First-principles data

Calculations on C at the N position neighboring Mg at the B position in h-boron nitride (at the measured lattice, charge +1, spin 1/2, about Cs symmetry, nucleus: B with 3 N at 1.44 to 1.45 Å, 1.44 Å from the atom with the most spin, mean of 2 alike) with HSE06 (remark: in a test radical the isotropic part was over 25% off the all-electron value) yield an a_iso(¹¹B) of -8.94 MHz and an axial part b of the boron-11 hyperfine tensor (where A∥ = a + 2b) of 3.52 MHz.